Simulation summary

* NaAsSe3 (P21): r2SCAN+rVV10 shifted to the HSE06 gap principal index of refraction at λ = 589 nm with vibration direction 20° from c 2.97, RI at 589 nm (vibration direction 23° from a) 3.62, b-axis refractive index at 589 nm 3.29
* rhombohedral La₆PuO₁₂ (R-3): r2SCAN shifted to the HSE06 gap n_o(589 nm) 2.08, index of refraction for c-polarized light (589 nm) 2.03
* triclinic C₁₄H₁₄N₂O₄S (P-1): r2SCAN+rVV10 shifted to the HSE06 gap RI at 589 nm (vibration direction 8° from a) 1.72, index of refraction at 29° to the b-axis for a wavelength of 589 nm 1.90, principal index of refraction at λ = 589 nm with vibration direction 35° from c 2.05
* rhombohedral Na₃Pa₃UN₈ (R-3m): r2SCAN shifted to the HSE06 gap n_o(589 nm) 2.68, index of refraction for c-polarized light (589 nm) 2.13